Calculated properties

crystal & system & observed & functional & density of states within about 0.2 eV of the Fermi energy [states/eV per atom] & spin polarization near the Fermi level [%] & maximum local spin moment [μB] \\
\hline
A15 Fe & (001) biaxial strain, ε∥ = +2.4%, ε⊥ = 0 & unstrained Fe (γ, Fm-3m): ordered moment 0.7 μB (for Fe, neutron diffraction) & mTASK & 0.667 & -62.84 & 3.004 \\